Computed values

Formula & Case & Functional & Remark & Initial-state contribution to the O 1s binding energy shift from the average over O atoms in the defect-free film [eV] & Initial-state O 1s core-level binding energy shift relative to the same atom in the defect-free structure [eV] \\
\hline
In-Ga-Zn oxide (amorphous, 5:1:6 metal atomic ratio) & O atom (bonded to 2 In and 3 Zn; to 2 In and 4 Zn without the defect; 2.59 Å from the defect) at interstitial H (charge +1; as a hydroxyl; nearest metals Zn at 2.2 Å, In at 2.5 Å, Zn at 2.5 Å, In at 2.5 Å and In at 2.6 Å) & r2SCAN meta-GGA & not checked against measurements; a learned potential made the glass; without the cell's charged background, about 0.2 eV higher per unit of positive charge; with the core hole its sign may differ & -0.26 & -0.13 \\